DFT results

formula & system & functional & remark & segregation energy relative to the most stable site in bulk Ir (negative = favourable) [eV] \\
\hline
In diffusion along the Σ11 (113)[1-10] symmetric tilt grain boundary in fcc Ir & - & DFT-PBEsol & the same calculation in r2SCAN missed its lab check & -0.49 \\
Al diffusion along the coincidence interface of Ir(111) with Si-terminated 3C-SiC(111) & domain-matched at 4:3 surface unit cells, 30° twist, SiC carrying strains of 1.9% and 1.9% & RPBE & the same calculation in r2SCAN missed its lab check; an idealized interface & -0.28 \\
Th diffusion along the coincidence interface of Ir(111) with Ta-terminated WC-type TaN(0001) & domain-matched at 16:13 surface unit cells, 13.9° twist, TaN carrying strains of 2.7% and 2.7% & DFT-PBEsol & the same calculation in r2SCAN missed its lab check; an idealized interface & -0.68 \\